Simulation summary

Calculations on the splitting of surface-bound BOC(CH₃)(CHC(CH₃)(O)) into surface-bound acac and one B adatom on the (0001) face of Ru (acac: acetylacetonate) with rev-vdW-DF2 yield a B–O distance in the transition state, breaking bond of 2.13 Å, a modulus of the imaginary harmonic frequency of the transition structure on a rigid slab of 79 1/cm, a q_Bader(ads) at the TS of -0.52 e and a ZPVE correction to the forward barrier height of -0.02 eV.
Calculations on the reaction Al(N(CH3)2)* + H* → Al* + HN(CH3)2* on Al-terminated RuAl(100) with harmonic transition-state theory on r²SCAN+rVV10//rev-vdW-DF2 (remark: the same calculation in rev-vdW-DF2 missed its lab check on barriers) yield a log10 of the forward rate constant in s⁻¹ at 200 °C, per site at unit coverages of -3.7, a log10 of the forward rate constant in s⁻¹ at 300 °C, per site at unit coverages of -0.6, a log10 of the forward rate constant in s⁻¹ at 400 °C, per site at unit coverages of 1.6 and a lg(k_rev/s⁻¹) at 300 °C, site-normalised, unit coverages of 4.2.